CsCl-type rhodium aluminide, (111) plane strained biaxially by +2%
functional: optPBE-vdW
remark: without LO-TO splitting
highest zone-center phonon: 285 cm⁻¹